Simulation summary

crystal & symmetry & case & experimental value & functional & result \\
\hline
pyrochlore LHO & - & - & density 7.84 g/cm³ (pyrochlore) & GGA-PBEsol & crystal density 8.08 g/cc; decomposition energy (negative if stable) -59 meV per atom \\
Al1 Ca1 Mg1 N4 P1 & I$\bar{4}$, tetragonal & - & - & r²SCAN & formation energy -1.28 eV per atom \\
Hf27 Li9 N32 & R$\bar{3}$m, rhombohedral & - & - & r²SCAN & shear modulus μ 167 GPa; Young's modulus E 400 GPa \\
K1 Nb1 O2 & P6$_{3}$/mmc, hexagonal & - & - & r²SCAN & formation energy -2.33 eV per atom \\
Au1 C2 Sb1 Ta3 & P2$_{1}$/m, monoclinic & - & - & GGA-PBEsol & formation energy -0.49 eV per atom \\
Ir7 Ta1 & P4/mmm, tetragonal & - & - & r²SCAN & bulk modulus B 362 GPa \\
Be5 Sb2 Te4 & I$\bar{4}$m2, tetragonal & - & - & r2SCAN+rVV10 & shear modulus μ 41 GPa; Young's modulus E 100 GPa \\
O19 Pb4 Re6 & I23, cubic & - & - & r²SCAN & net magnetic moment μ 0.00 μB/atom \\
La4 Rh1 Sn4 & C2/m, monoclinic & (2 0 $\bar{1}$)-oriented surface & - & r²SCAN & WF 2.47 eV \\
GaSiAs & Imm2 & - & - & G0W0 with spin-orbit coupling & theoretical E$_{g}$ 1.43 eV \\
Ni1 Rh2 Ti1 & Cmcm, orthorhombic & - & - & r²SCAN & formation energy -0.58 eV per atom \\
S2 Sc5 Se6 & Immm, orthorhombic & - & - & r2SCAN+rVV10 & crystal density 4.18 g/cc; decomposition energy (negative if stable) 76 meV per atom; cohesive energy per atom 5.23 eV per atom \\
Cd2 S2 Se3 Zn3 & P2$_{1}$, monoclinic & - & - & r²SCAN & bulk modulus B 63 GPa \\
molybdenum(IV) telluride & P$\bar{6}$2c, hexagonal & - & MoTe2 (2H, P63/mmc): band gap 1.0 eV (bulk, indirect) & HSE06 & theoretical E$_{g}$ 1.49 eV \\
Ba2PdTiO6 & Fm-3m & (210) surface & - & r2SCAN+rVV10 & surface energy 1.54 J/m2 \\
BaSr2La2YTe6 & R-3m & - & - & r2SCAN+rVV10 & shear modulus μ 25 GPa; Young's modulus E 64 GPa \\